The band of the symmetric Hf-O stretch of OH bonded to two Hf (mixed with the Hf-O stretch of O bonded to two Hf; one mode per cell) at the reacting site after the step Hf-O-H* + Hf(NMe2)4 → Hf-O-Hf(NMe2)3* + HNMe2 (earlier: HfCl4 binds at O-H and loses Cl as HCl, then H2O replaces the grafted group's Cl with OH, releasing HCl (three times)) on α-cristobalite SiO$_2$(101) slab bearing 4.9 single silanols (≡Si-OH) per square nanometer of surface (slab model with a cell area of 1.6 nm²) was studied in rev-vdW-DF2 (remark: the product may have lower forms), where its mean length of the stretching bonds equals 2.072 Å.
Within r2SCAN+rVV10, the band of the symmetric C-H stretch of CH3 bonded to N (3 modes per cell) at the reacting site after the step N-H* + Hf(NEtMe)4 → N-Hf(NEtMe)3* + HNEtMe on 2×1-reconstructed (100) face of silicon with each row consisting of identically oriented NH$_2$–Si–Si–H dimers (slab model with a cell area of 1.2 nm²) (remark: the product may have lower forms) is found to have a mean length of the stretching bonds of 1.102 Å and a Cartesian force constant between the bond's two atoms (along the bond) of 27.0 eV/Å².
The band of the Hf-O stretch of O bonded to Hf and two Zn (mixed with the Zn-O stretch of O bonded to Hf and two Zn; skeletal bend at Zn bonded to four O; one mode per cell) at the reacting site after the step O-HfCl3* + H2O → O-HfCl2(OH)* + HCl (earlier: HfCl4 binds at O-H and loses Cl as HCl) on amorphous InGaZnO4 with 6.9 OH per nm² (1.2 nm² cell) was studied in r2SCAN+rVV10 (remark: one small patch, and a learned potential made the glass; other bonds also changed, which the equation doesn't show; the product may have lower forms), where its mean length of the stretching bonds equals 1.961 Å, its Cartesian force constant between the bond's two atoms (along the bond) equals 16.1 eV/Å² and its share of the named motion in the band equals 46 %.